Calculated properties

Calculations on gaseous B(CF3)3 (name: tris(trifluoromethyl)borane) with binary-encounter-Bethe (BEB) theory on G0W0 levels//ωB97X-D3(BJ) (remark: not checked against measurements) yield a total electron-impact ionization cross section at 200 eV of 14.8 Å², a total electron-impact ionization cross section at 500 eV of 9.92 Å² and a total electron-impact ionization cross section at 1000 eV of 6.36 Å².
Calculations on gaseous MoO2FCl (name: chlorofluorodioxomolybdenum) with binary-encounter-Bethe (BEB) theory on G0W0 levels//ωB97X-D3(BJ) (remark: not checked against measurements) yield a total electron-impact ionization cross section at 200 eV of 9.46 Å², a total electron-impact ionization cross section at 500 eV of 5.91 Å² and a total electron-impact ionization cross section at 1000 eV of 3.68 Å².
With binary-encounter-Bethe (BEB) theory on G0W0 levels//ωB97X-D3(BJ), we obtain for gaseous MoF5(NCO) (name: pentafluoro(isocyanato)molybdenum) (remark: not checked against measurements) a total electron-impact ionization cross section at 200 eV of 12.9 Å², a total electron-impact ionization cross section at 500 eV of 8.48 Å² and a total electron-impact ionization cross section at 1000 eV of 5.38 Å².